DFT results

1. ordered In0.2Ga0.4Al0.4P0.6Sb0.4 (C2, monoclinic): N12-SX (remark: doubtful: it includes the strain energy of another functional's geometry) mixing energy relative to In3Al2P3Sb2 and Ga3Al2P3Sb2 in the Imm2 structure 3.332 meV per atom
2. In2GaAl2P3Sb2 (C2): DFT-HSE06 mixing energy relative to In3Al2P3Sb2 and Ga3Al2P3Sb2 in the Imm2 structure 1.196 meV per atom